Within rMS-RPBEl, titanium monosilicide [Cmcm] is found to have a mean atomic volume of 14.9 Å^3/atom.